Computed values

Crystal & Symmetry & System & Method & Result & experiment \\
\hline
Ca6Zn2O & P21/c & - & r2SCAN & bulk modulus K 28 GPa & - \\
Eu2Ni2Hg & Cmmm & - & r2SCAN & bulk modulus K 56 GPa & - \\
Sr-Cu-Ga compound SrCu4Ga2 & I4/mmm & - & r2SCAN & formation energy from the elements -0.11 eV/atom & - \\
MgCdSi2As4 & I-4 & substitutional Li impurity at the Cd site (Li_Cd) & the study of a defect (r²SCAN, against HSE06's band edges) & defect formation enthalpy at mid-gap E_F under the growth conditions most favourable to the defect 0.16 eV; defect formation energy E_f (most stable site, E_F at mid-gap, growth conditions favoring the defect) 0.16 eV & - \\
Sr4Zr3O10 & Pbca & - & r²SCAN+U ΔSCF, scaled to measurement & estimated E_abs (Ce³⁺, lowest 4f→5d) 3.29 eV & - \\
Mn2ZnN (manganese zinc nitride) & Cmcm & (001) facet & r2SCAN & E_ads(H) from r2SCAN -0.31 eV; E_ads(N) from r2SCAN -1.01 eV; hydrogen adsorption energy minus nitrogen adsorption energy with the r2SCAN meta-GGA functional 0.71 eV & - \\
ScTi3C4 (scandium titanium carbide) & Pm-3m & (211) facet & r2SCAN & workfunction 2.52 eV & - \\
SrTi2Bi2O (strontium titanium bismuth oxide) & P4/mmm & - & PBEsol & net magnetization 0.00 μB/atom & - \\
Ni3Si4 (nickel silicide) & R-3m & - & r²SCAN with the RPA's correction & mean formation energy of a set of vacancies (RPA-corrected) 1.34 eV & - \\
La2Pd5Ge2 (lanthanum palladium germanide) & P4/mmm & neutral Pd vacancy (V_Pd) & r2SCAN & change in net magnetic moment per vacancy 0.00 μ_B & - \\
Lu2MgTe4 (lutetium magnesium telluride) & P2/m & - & r²SCAN+rVV10 & net magnetization 0.00 μB/atom & - \\
AgAlSnTe4 & I-4 & (100) surface & r²SCAN+rVV10 & ionization potential (IP) 4.93 eV & - \\
Pd-Tl-Pb compound Pd2TlPb3 & Fmm2 & (113) facet & r2SCAN & surface energy γ 0.53 J/m^2 & - \\
Sr-Mg-Sn compound Sr3Mg7Sn4 & C2/m & - & r²SCAN+rVV10 & shear modulus G 30 GPa; elastic modulus (E) 72 GPa & - \\
ZnO (zinc oxide) & - & - & r2SCAN & formation energy from the elements -1.63 eV/atom & formation enthalpy = -348.28 kJ/mol (298.15 K) \\
MgScAlO4 & P21/m & (001) surface & r2SCAN & ionization potential (IP) 6.96 eV & - \\